Simulation summary

According to DFT-r2SCAN, MgAgAs-type ScAuSn (temperature: 300, carriers: electrons, doping: 19) has an AMSET-calculated n-type mobility at 300 K along the axis with the second-highest mobility of 661 cm²/Vs, an electron deformation potential of 1.1 eV, an ε_inf specified in the AMSET settings of 18.2, a relative permittivity εr (static, AMSET input) of 19.9 and an effective polar phonon energy of 23 meV.

At the AMSET (r2SCAN's bands fitted to HSE06's, with spin-orbit coupling) level, LuAgTe2 (space group P3m1) (temperature: 300, bands: hse06, carriers: electrons, doping: 19) shows an AMSET-calculated n-type mobility at 300 K along the axis with the second-highest mobility of 48 cm²/Vs, a fraction of electron scattering due to polar phonons in the pure crystal at 300 K of 90 %, a 1/τ_POP (electrons, pure crystal, 300 K) of 88.0 per ps, an electron conductivity σn at 300 K (10¹⁹ electrons/cm³, AMSET) of 80 S/cm and a Seebeck coefficient calculated with AMSET at 300 K and an electron concentration of 10¹⁹ cm⁻³ of -431 μV K⁻¹.

According to DFT-r2SCAN, NaZn2ScO4 (space group R-3m) (temperature: 300, carriers: electrons, doping: 19) has an AMSET-calculated n-type mobility at 300 K along the axis with the second-highest mobility of 159 cm²/Vs, a fraction of electron scattering due to polar phonons in the pure crystal at 300 K of 98 %, a 1/τ_POP (electrons, pure crystal, 300 K) of 33.7 per ps, an AMSET carrier mobility at an n-type doping level of 10¹⁹ cm⁻³ and T = 300 K of 110 cm²/Vs, an electron conductivity σn at 300 K (10¹⁹ electrons/cm³, AMSET) of 176 S/cm and an electron deformation potential of 4.4 eV.